Calculated properties

amorphous In-Zn oxide (In:Zn = 1:3), Zn atom (with a share of the trapped electrons; neighbours O at 1.93, 1.95 and 2.08 Å; nearest metal Zn at 2.44 Å; 1.69 Å from the defect) at an O vacancy with one H 3.7 Å away (charge -1; as H on metal; the missing O was bonded to 4 Zn; the metals nearest to the vacant site are Zn at 1.3 Å, Zn at 1.7 Å, Zn at 1.7 Å, Zn at 2.8 Å and In at 3.3 Å)
functional: r²SCAN
remark: not checked against measurements; a learned potential made the glass; it may ionize in a larger cell; metals trap two of the electrons, and in HSE06 such forms are almost never as stable as charge +1; includes a lasting rearrangement of the glass; without the cell's charged background, about 0.2 eV higher per unit of positive charge; with the core hole its sign may differ
initial-state Zn 1s binding-energy shift (relative to its element's mean in the defect-free film): 0.50 eV
initial-state Zn 1s binding-energy shift (relative to the same atom without the defect): 0.58 eV

amorphous oxide of In and Zn in the atomic ratio 1:2, O atom (bonded to 3 In and 1 Zn; to 4 In without the defect; 2.86 Å from the defect) at interstitial H (charge +1; as a hydroxyl; nearest metals Zn at 2.3 Å, In at 2.7 Å, Zn at 2.8 Å, In at 2.9 Å and Zn at 3.0 Å)
functional: LAK on r2SCAN geometries
remark: such values missed their lab check; a learned potential made the glass; includes a lasting rearrangement of the glass
quadrupole coupling C_Q of ¹⁷O: 2.64 MHz

FeSi2 (space group P4/mmm), randomly placed Si atoms on Fe sites, 6.2 per 100 lattice sites, or 19% of the Fe sites, begun with parallel moments, atoms at rest, averaged over directions
functional: LDA + Kubo-Greenwood on PBEsol geometries
remark: the true value may be far higher, owing to localization; the host has few or slow carriers, so it may be off severalfold; a cell changed shape, which a film might not allow
residual resistivity of one spin channel alone (spin parallel to the starting moments): 520 μΩ cm
residual resistivity of one spin channel alone (spin antiparallel to the starting moments): 560 μΩ cm

W (space group Im3̄m), periodically ordered alloy containing 1 In_W per 16 W lattice sites, W₁₅In cell in Pm-3m, no net charge, uniaxial-stress tension in [100], other stress components zero
functional: GGA-PBEsol
true tensile stress (at 1% tensile strain): 3.51 GPa
true tensile stress (at 2.5% tensile strain): 8.25 GPa
true tensile stress (at 5% tensile strain): 14.9 GPa
true tensile stress (at 7.5% tensile strain): 19.5 GPa
true tensile stress (at 10% tensile strain): 21.7 GPa
true tensile stress (at 12.5% tensile strain): 22.3 GPa

non-crystalline In₂O₃, In atom (bonded to 4 O; 3.76 Å from the defect) at an O vacancy (charge +2; the missing O was bonded to 3 In; nearest metals In at 2.1 Å, In at 2.2 Å, In at 2.5 Å, In at 3.4 Å and In at 3.8 Å)
functional: HSE06 on r2SCAN geometries
remark: such values missed their lab check, which had only other elements; a learned potential made the glass
quadrupole coupling C_Q of ¹¹⁵In: -114 MHz

zinc-blende SiGe (space group F4̄3m), W interstitial, ordered alloy, spin-1/2 defect with charge +1, symmetry close to C_3v
functional: DD-PBE0 on HSE06 geometries
remark: sensitive to the k-mesh
net spin on all the Ge atoms: 0.46 electrons
net spin on all the Si atoms: 0.28 electrons
net spin on all the W atoms: 0.26 electrons

reaction Si3H8* → SiH3SiH2* + SiH3* on Ni-terminated δ-Ni2Si(100) (axes b < a < c) precovered with 5.7 CO per nm², supercell area of 1.05 nm²
functional: harmonic transition-state theory on optB88-vdW//rev-vdW-DF2
remark: the same calculation in rev-vdW-DF2 missed its lab check on clean surfaces' barriers; the barrier may be too high, as the path starts above the reactants' lowest state
log10 of the reaction probability per collision from the gas (300 °C, if the layer doesn't block it): -3.0

gaseous SbH2(NEt2)⁻, doublet, anion of: (diethylamido)dihydridoantimony
functional: ωB97X-D3(BJ)
remark: the ion is at best metastable
shortest Sb-H distance (center to ligand): 1.722 Å
longest Sb-H distance (center to ligand): 1.814 Å
Sb-N distance: 2.333 Å
H-Sb-H angle: 84 degrees
smallest H-Sb-N angle: 82 degrees
largest H-Sb-N angle: 136 degrees

zinc-blende GaAs, Au interstitial, overall spin moment 1 μB when the defect charge is 0, 0 μB when it is -1, metastable arrangement when it is -1
functional: HSE
remark: one charge is never the lowest (negative U)
mass-weighted displacement ΔQ between the charge states (0/-1): 7.08 amu^½ Å
largest displacement of an atom between the charge states (0/-1): 0.46 Å

gaseous AlMeEt, name: ethyl(methyl)aluminium
functional: binary-encounter-Bethe (BEB) theory on G0W0 levels//ωB97X-D3(BJ)
remark: this method missed its lab check
peak total electron-impact ionization cross section: 13.4 Å²

zinc-blende InP (space group F4̄3m), P self-interstitial, overall spin moment 0 μB when the defect charge is +3, 1 μB when it is +2
functional: DD-r2SCAN
remark: one charge is never the lowest (negative U); one vibration describes it poorly; such values missed their lab check
Huang Rhys factor (charge +3, from the geometry of charge +2): 27
effective phonon energy (charge +3, along the +3/+2 configuration coordinate): 21 meV
Huang Rhys factor (charge +2, from the geometry of charge +3): 43
effective phonon energy (charge +2, along the +3/+2 configuration coordinate): 17 meV
emission width at 0 K (electron capture at charge +3): 0.19 eV

elementary step Cu(hfac)(cod)* → Cu(cyclo[CCH₂CH₂CHCHCH₂CH₂CH])(hfac)* + H* on θ-CuAl₂(001) (Al termination) precovered with 3.8 C₂H₅/nm², 1.83 nm² cell, cod: 1,5-cyclooctadiene, hfac: hexafluoroacetylacetonate
functional: rev-vdW-DF2
remark: this method missed its lab check on clean surfaces' barriers; the barrier may be too high, as the path starts above the reactants' lowest state; the surface itself rearranges; the layer rearranges into a higher form than its reference, and a lower one may exist; the clean surface was searched harder than the layer; it binds differently on the clean surface
energy of the transition state less that on the clean surface, both relative to the gas: 0.67 eV

elementary step Al(CH₃)₃* → Al(CH₃)₂* + CH₃* over the Al/Co termination of CoAl(110) after deposition of 14.3 Al atoms per nm², supercell area of 0.91 nm²
functional: rev-vdW-DF2
remark: this method puts whole depositions too far uphill; an adsorbed state may be short-lived; it may split as it lands
reaction energy (each species adsorbed separately): -0.30 eV

monoclinic ZrO₂, C interstitial, overall spin moment 0 μB when the defect charge is +2, 1 μB when it is +1
functional: HISS
remark: one charge is never the lowest (negative U); such values missed their lab check
relaxation energy (charge +2, from the geometry of charge +1): 1.76 eV
Huang Rhys factor (charge +2, from the geometry of charge +1): 34
effective phonon energy (charge +2, along the +2/+1 configuration coordinate): 49 meV
relaxation energy (charge +1, from the geometry of charge +2): 1.39 eV
Huang Rhys factor (charge +1, from the geometry of charge +2): 26
effective phonon energy (charge +1, along the +2/+1 configuration coordinate): 50 meV

zircon (ZrSiO₄), pair made of Y at the Zr position and the H interstitial, charge -1, spin 1/2, about C1 symmetry, nucleus: Si with 4 O at 1.59 to 1.68 Å, 3.9 Å from the atom with the most spin
functional: PBEsol on HSE06 geometries
remark: this charge is never the stable one
net spin on the atom (in its Voronoi cell): 0.001 electrons

near-interfacial arsenic vacancy in the Al₂O₃/In₀.₅Ga₀.₅As(110) system, d = 3.1 Å from interface 1 on the In₀.₅Ga₀.₅As side, upper In₀.₅Ga₀.₅As (110) face contacting Al₂O₃, 2×Ga + 2×In coordination
functional: HSE
remark: one site in one model; this method missed its lab check
isotropic In-115 hyperfine coupling of the atom with the most spin (charge state +2): -369.4 MHz